Computed values

ZnGa2SnN4 (Pmn21) by DFT (r2SCAN) => modulus of rigidity 90 GPa, tensile modulus 229 GPa
Fe6CoAu2 (I4/mmm) by DFT (r2SCAN) => mean atomic volume 13.1 Å³ per atom
Ba2MgO2F2 (I4/mmm) by DFT (r2SCAN) => mass density 5.41 g/cm³, E_compound − E_competing phases 38 meV/atom, energy of cohesion 5.28 eV/atom
RbGa3O5 (Pbcm) by hybrid DFT (HSE06) => theoretical Eg (direct) 4.35 eV, theoretical Eg^SOC 4.35 eV
Cu3VO4 (C2/c), (31-2) face, on: cation by r2SCAN+U => H2O adsorption energy at a metal or metalloid cation site -1.09 eV, NH3 adsorption energy at a metal or metalloid cation site -1.54 eV, ΔΔE_ads(H2O − NH3) at a metal/metalloid ion site 0.45 eV
MgHfAs2 (Pnnm), (201) face by DFT (r2SCAN) => surface energy 0.99 J/m2
ordered In0.5Al0.5Cl2 (Pnma) by hybrid DFT (HSE06) => theoretical band gap Eg 4.91 eV
CuAu5Tl3As4P2 (P21/m), (001) face, slab: large by DFT (r2SCAN) => E_ads(H) from r2SCAN 0.21 eV, E_ads of CO (r2SCAN) -0.53 eV, ΔE(H*) − ΔE(CO*) computed with r2SCAN 0.74 eV
BaLa2Mn2O7 (I4/mmm) by DFT (r2SCAN) => mean atomic volume 13.3 Å³ per atom
MgWO4 (C2/m) by DFT (r2SCAN) => E_form -2.61 eV/atom [lab value: MgWO4 (P2/c): formation enthalpy = -345.2 kcal/mol (298 K)]
Ni3Ga3Pb (P-3m1) by DFT (r2SCAN) => E_form -0.29 eV/atom
Li4WO5 (I4) by DFT (r2SCAN) => E_form -2.37 eV/atom